formula	case	functional	result
H-covered AlN(0001)-2×2 with N adatoms	neutral Ga atom on Al's site, 1.00 nm² surface cell	r2SCAN+rVV10	mean length of the Ga atom's bonds to the host (in the top atomic layer (a covered site)) 1.93 Å; mean length of the Ga atom's bonds to the host (in the top atomic layer (a site that bears an adatom)) 2.00 Å; mean length of the Ga atom's bonds to the host (in the third atomic layer) 2.02 Å; mean length of the Ga atom's bonds to the host (in the fifth atomic layer) 1.94 Å
Cl/Ge(001)-(2×1)	neutral Ga atom on Ge's site, surface cell area 1.28 nm²	r2SCAN+rVV10	average Ga-host bond distance d_avg (surface atomic layer) 2.50 angstrom; average gallium–host bond length (gallium in the second atomic layer) 2.45 angstrom; mean length of the Ga atom's bonds to the host (in the third atomic layer (between the dimer rows)) 2.45 Å; mean length of the Ga atom's bonds to the host (in the third atomic layer (under a dimer row)) 2.43 Å; mean length of the Ga atom's bonds to the host (in the fourth atomic layer (between the dimer rows)) 2.45 Å; mean length of the Ga atom's bonds to the host (in the fourth atomic layer (under a dimer row)) 2.42 Å